First-principles data

HfCu2As2 in P-3m1 was studied in r2SCAN+rVV10, where its computed band gap equals 0.00 eV.